| Formula | Symmetry | System | Functional | Remark | Result |
|---|---|---|---|---|---|
| MgTiRh4Zn2 | P4/mmm | P4/mmm order with 67% unlike pairs | r2SCAN | - | volume 13.8 Å^3/atom |
| MnFe intermetallic | Cmmm | +1.2% biaxial strain in the (010) plane | HSE12s | doubtful: the run may have ended in a false, metastable or unconverged electronic or spin state | total magnetic moment per atom 2.69 μB/atom |